Compound  Space group  System  Theory  Remark  Result
Ga4Al3P7  R3  O substituting for P (site 3 of 3), 1 in 21  r²SCAN  -  unit cell dimension a 10.16 Å; c-axis lattice parameter 9.397 Å; mean dopant-site bond length (CN = 4) 2.133 Å; relative change in mean atomic volume -1.918 %
B1 In3 N4  P4̄3m  Ge at the B position (Ge_B), 1 of 8 replaced  PBEsol  -  density of states within about 0.4 eV of the Fermi energy 0.098 states/eV per atom
orthorhombic hafnium molybdate  -  -  SevenNet-0+D3(BJ) (machine-learned potential)  -  polycrystalline shear modulus in the Voigt-Reuss-Hill approximation 22.14 GPa; Hill-averaged Young's modulus 58.49 GPa; highest phonon frequency at q = 0 for the cell used in the calculation 975.7 cm-1; Voigt-Reuss-Hill Poisson ratio ν_VRH 0.321; polycrystalline longitudinal sound velocity 4.513 km/s; polycrystalline transverse sound velocity 2.317 km/s
Ti2MoAl3  Cmmm  -  PBEsol  -  density of states within about 0.2 eV of the Fermi energy 0.682 states/eV per atom; polycrystalline shear modulus in the Voigt-Reuss-Hill approximation 73.28 GPa; Hill-averaged Young's modulus 187.1 GPa; Voigt-Reuss-Hill Poisson ratio ν_VRH 0.277; polycrystalline longitudinal sound velocity 6.950 km/s; polycrystalline transverse sound velocity 3.862 km/s
Fe2 Mn1 Ni1  P3m1  -  PBEsol  -  formation enthalpy -0.01 eV per atom
PdF5  C2/c  -  LDA  -  atomic volume 10.6 Å³/atom
(101̄1) Al2 Cr2 V3 surface  R3̄m  14.3 Å thick film  r²SCAN  doubtful  vacuum work function 4.28 eV
Co2 Cu1 Nb3  P4/mmm  -  PBEsol  -  atomic volume 13.9 Å³/atom